DFT results

[r2SCAN+rVV10] dried amorphous SiO2 substrate with exposed, strained silicon sites and 1.4 × 10¹⁴ free OH groups per cm², Cl atom (in CH3AlCl; bonded to Al; accepting an H bond from O) of reacted AlMe2Cl (split into CH3AlCl (on O) and CH3 (on Si)), surface coverage 0.69 nm⁻² (remark: one small patch, and a learned potential made the glass; the surface is metastable, as it has a lower form; other products may be lower): chlorine–aluminum bond length = 2.10 angstrom, acceptor···H separation in the H bond accepted from O–H = 2.42 angstrom, Δz above the uppermost heavy atom of the adsorbate-free surface = 0.3 angstrom
[HSE06 on r2SCAN geometries] InGaZnO4 in a low-density amorphous state at 5.24 g/cm³, O atom (bonded to 3 In; 3.61 Å from the defect) at interstitial H (charge -1; as a hydroxyl; nearest metals Zn at 2.4 Å, In at 2.7 Å, Zn at 2.8 Å, In at 2.9 Å and In at 2.9 Å) (remark: such values missed their lab check; a learned potential made the glass; it may ionize in a larger cell; metals trap two of the electrons, and in HSE06 such forms are almost never as stable as charge +1): nuclear quadrupole coupling constant C_Q of ¹⁷O = 6.63 MHz